First-principles data

Within ωB97M-V//ωB97X-D3(BJ), the gas-phase ion-pair formation e⁻ + Ir(hfac)(CO)2 → Ir(CO)2⁺ + hfac⁻ + e⁻ (hfac: hexafluoroacetylacetonato) (remark: not checked against measurements; a ground state's spin is unsure) is found to have an Eth (thermochemical, 0 K) of 9.02 eV.
AlMe2Cl adsorbed on dried amorphous SiO2, with strained, exposed Si and 1.4 free OH per nm² (coverage 0.69 per nm², intact) was studied in RPBE-D3//r²SCAN+rVV10 (remark: the same calculation in r2SCAN+rVV10 missed its lab check; one small patch, and a learned potential made the glass; counts from the monomer, though the vapour can be largely dimers; the surface is metastable, as it has a lower form; at best metastable, as a reacted form is lower in r2SCAN+rVV10), where its E_ads (negative for stable adsorption) equals -1.48 eV.
interstitially dissolved O at the (110) twin boundary in NiSi of MnP type (one solute atom per 0.68 nm²) was studied in RPBE (remark: not checked against measurements; the fracture surfaces are metastable), where its Rice-Wang strengthening energy per solute atom (positive = strengthening, negative = embrittling), solute in its most stable site on either fracture surface equals -2.22 eV.
Within r²SCAN+rVV10, HNMe2 adsorbed on hydroxylated monoclinic HfO2(001), with 7.6 bridging OH per nm² (coverage 0.95 per nm², intact) (remark: not checked against measurements) is found to have an E_ads (negative for stable adsorption) of -1.20 eV.